DFT results

a-SiO2 with an OH site density of 4.1 sites/nm², reaction O-H* + Mo(PhEt)2 → O-Mo(PhEt)(PhEt·H)* (Mo(PhEt)2 = bis(ethylbenzene)molybdenum) at a full inhibitor layer of trimethoxy(propyl)silane (bound by Si(nPr)(OMe)3 + H* → SiC5H13O2* + CH4O; 2.8 per nm²), less one molecule per cell,, 1.45 nm² supercell / HSE06-D3(BJ)//r²SCAN+rVV10 (remark: not checked against measurements; an unconfirmed saddle; one patch of a glass that a learned potential made; the slab has a lower form) / transition-state energy (relative to the separated reactants): 0.93 eV / activation barrier (from the adsorbed state): 1.86 eV / shift of the transition-state energy by the inhibitor (inhibited less uninhibited surface, each at its best site): 1.02 eV
m-hafnium dioxide, point defect Ir_{i}, net magnetization 0 μB (q = +1), 1 μB (q = 0) / DD-r²SCAN (remark: one charge is never the lowest (negative U); such values missed their lab check) / vertical emission energy if radiative (electron capture at charge +1): 0.29 eV / vertical photoionization energy (electron release from charge 0): 3.19 eV
amorphous InGaZnO4, In atom (bonded to 6 O; 3.25 Å from the defect) at interstitial H (charge -1; as H on metal; nearest metals Zn at 1.6 Å, Zn at 1.8 Å, Ga at 2.6 Å, Zn at 2.7 Å and In at 3.2 Å) / r2SCAN (remark: not checked against measurements; a learned potential made the glass; usually not the lowest form at this charge; without the cell's charged background, about 0.2 eV higher per unit of positive charge; with the core hole its sign may differ) / initial-state In 1s binding-energy shift (relative to its element's mean in the defect-free film): -0.08 eV / initial-state In 1s binding-energy shift (relative to the same atom without the defect): -0.02 eV
RuCp2 adsorbed on Si(110), with one H on each top Si atom, coverage 0.80 per nm², intact / RPBE-D3//r²SCAN+rVV10 (remark: not checked against measurements) / adsorption energy (negative if bound): -0.40 eV
methanol adsorbed on clean Ru(0001), undissociated, 0.99 molecules/nm² / RPBE / shortest bond from adsorbate O to surface Ru: 2.39 Å
Si2H6 adsorbed on CoSi(100) exposing both Co and Si atoms / RPBE//rev-vdW-DF2 (remark: the same calculation in rev-vdW-DF2 missed its lab check; some starts fell apart, so it may be short-lived) / adsorption energy (negative if bound): -1.33 eV / formation energy (against SiH4(g) and H2(g)): -1.21 eV
CHNC on Mo(111) / r²SCAN+rVV10//rev-vdW-DF2 (remark: the same calculation in rev-vdW-DF2 missed its lab check) / formation energy (against CH4(g), NH3(g) and H2(g)): 2.48 eV
rutile (titania), point defect H_{O} / r2SCAN / distance from the H atom to its nearest neighbour, Ti (charge 0): 2.01 Å / displacement of the H atom from the lattice site (charge 0): 0.04 Å